Task: estimate the r2SCAN result for AlV6As in Pm-3.
Answer: real permittivity ε′ at 633 nm -0.14 and imaginary dielectric function ε_2(633 nm) 31

Task: estimate the r2SCAN result for Ir3Sr3Si2 in Pnma.
Answer: density of states at the Fermi energy 0.43 per eV per atom

Task: estimate the r2SCAN+rVV10 result for ScPm2Rb3Te6 in C2/m (remark: 4f levels left out).
Answer: theoretical E_g (direct) 1.98 eV

Task: estimate the r2SCAN result for MnTaTi4 in C2/m.
Answer: stiffness coefficient c46 -10.1 GPa

Q: What does r2SCAN give for InPt2La2 in P4/mbm?
A: The Fermi-level DOS including spin-orbit effects is 0.64 per eV per atom.

Q: What does r2SCAN give for In2Ag5Ca in Immm?
A: The atomic volume is 22 A^3/atom.

Task: estimate the r2SCAN+U+rVV10 result for NiRe2O8·4H2O in P-1.
Answer: average atomic basin volume of nickel from Bader analysis 8.7 Å³, average atomic basin volume of rhenium from Bader analysis 11.1 Å³, average atomic basin volume of oxygen from Bader analysis 16.8 Å³ and average atomic basin volume of hydrogen from Bader analysis 1.8 Å³

Q: What does r2SCAN give for RuMnNbSi in F-43m?
A: The real permittivity ε′ at 633 nm is 41 and the imaginary dielectric function ε_2(633 nm) is 29.

Q: What does r2SCAN+rVV10 give for Fr2ZrSe3 in Cmcm?
A: The shortest Zr–Se bond length is 2.49 Å and the shortest Fr–Se bond length is 3.66 Å.

Q: What does r2SCAN give for Zn3Ir4Nb in P4/mmm?
A: The average atomic basin volume of niobium from Bader analysis is 11.2 Å³, the average atomic basin volume of iridium from Bader analysis is 18.2 Å³ and the average atomic basin volume of zinc from Bader analysis is 9.8 Å³.

Task: estimate the r2SCAN result for Ag3LiRb4F12 in Im-3m.
Answer: Li quadrupolar coupling constant C_Q (absolute value) 0.089 MHz, maximum lithium nuclear quadrupole resonance (NQR) frequency 0.045 MHz, principal EFG component V_zz at the Ag site -14.7 ×10²¹ V/m² and η of the EFG at Ag 0.08

Q: What does r2SCAN give for Al4ZnIr3La2 in P-4m2?
A: The Zn quadrupolar coupling constant C_Q (absolute value) is 2.30 MHz and the maximum zinc nuclear quadrupole resonance (NQR) frequency is 0.690 MHz.